rock-salt niobium carbide (space group Fm-3m), (111) in-plane biaxial strain of -4.5% | DFT-PBE | electronic density of states near the Fermi level (within about 0.2 eV): 0.354 states/eV per atom | average electron speed at the Fermi level: 8.197 10⁵ m/s | energy difference ΔE with respect to the unstrained lattice: 89.84 meV per atom | ⟨σ_∥⟩ (tension positive): -30.46 GPa
Ti4Al2CN (space group P-3m1), (0001) in-plane biaxial strain of -0.5% | DFT-PBEsol | electronic density of states near the Fermi level (within about 0.2 eV): 0.438 states/eV per atom | energy difference ΔE with respect to the unstrained lattice: 0.635 meV per atom | ⟨σ_∥⟩ (tension positive): -1.571 GPa
WNi2Al (space group Fm-3m) | WC | electronic density of states near the Fermi level (within about 0.2 eV): 0.650 states/eV per atom | average electron speed at the Fermi level: 3.996 10⁵ m/s
TiMoAgCu2 (space group I4mm) | LAK | electronic density of states near the Fermi level (within about 0.2 eV): 0.919 states/eV per atom